CoPd4Al5 (P4/mmm) by GGA-PBEsol → net moment 0.05 μB/atom